Computed values

interstitial F in a stack of orthorhombic Hf0.5Zr0.5O2 between TiN(111) electrodes with 5.6 more O per nm², embedded 1.6 Å in the electrode at interface 1, 6.3×10¹³ cm⁻² by r2SCAN meta-GGA (remark: one site in one model; the defect moves or rebonds away from this site; the oxide holds a little charge at the Fermi level; only its sign was checked against measurements) -> ΔSBH for electrons (positive = increase in effective work function) 0.10 eV
fluorine on oxygen's site in a stack of monoclinic HfO$_2$(001) sandwiched between TiN(111) electrodes, at interface 1, 2.2 Å away from the last atomic plane of the electrode, bonded to 2×Hf and 1×Ti, 6.3×10¹³ cm⁻² by DFT (PBEsol) (remark: one site in one model; the oxide holds a little charge at the Fermi level; only its sign was checked against measurements) -> ΔSBH for electrons (positive = increase in effective work function) -0.06 eV
Cl_O point defect in a-HfO$_2$ sandwiched by Pt(111) contacts, at interface 1, 2.1 Å away from the last atomic plane of the electrode, bonded to 2×Hf and 1×Pt, 9.9×10¹³ cm⁻² by LAK (remark: one site in one model; includes another atom's leaving its site; includes a wider rearrangement of the stack; another form of the defect shifts it differently; run without spin; only its sign was checked against measurements) -> ΔSBH for electrons (positive = increase in effective work function) -0.44 eV
interstitial H in a stack of amorphous ZrO2 between TiN(001) electrodes with 5.2 more O per nm², 2.0 Å from the electrode's outer plane at interface 1, 8.6×10¹³ per cm² by DFT (PBEsol) (remark: one site in one model; only its sign was checked against measurements) -> ΔSBH for electrons (positive = increase in effective work function) -0.09 eV
O on N's site in a stack of monoclinic HfO2(001) between TaN(001) electrodes, 4.3 Å inside the electrode from interface 1, at a site bonded to 6 Ta, 7.5×10¹³ per cm² by HSE06 hybrid DFT (remark: one site in one model; includes a wider rearrangement of the stack; only its sign was checked against measurements) -> ΔSBH for electrons (positive = increase in effective work function) -0.01 eV
H_i in a supercell of m-HfO$_2$(010) between Mo(110) electrode slabs, embedded 3.2 Å in the electrode at interface 1, 9.4×10¹³ cm⁻² by LAK (remark: one site in one model; only its sign was checked against measurements) -> ΔSBH for electrons (positive = increase in effective work function) -0.03 eV
substitutional H on the O site in a W(110)/monoclinic HfO$_2$(010)/W(110) stack with 5.6 excess O atoms per nm², at interface 1, 1.8 Å away from the last atomic plane of the electrode, bonded to 2×Hf and 2×W, 9.4×10¹³ cm⁻² by HSE06 hybrid DFT (remark: one site in one model; includes a wider rearrangement of the stack; another form of the defect shifts it differently; only its sign was checked against measurements) -> ΔSBH for electrons (positive = increase in effective work function) 0.32 eV
O on N's site in a stack of amorphous HfO2 and amorphous SiO2 between TiN(001) electrodes with 1.7 more O per nm², 4.2 Å inside the electrode from interface 1 (with the amorphous HfO2), at a site bonded to 6 Ti, 8.6×10¹³ per cm² by DFT (PBEsol) (remark: one site in one model; only its sign was checked against measurements) -> ΔSBH for electrons (positive = increase in effective work function) 0.00 eV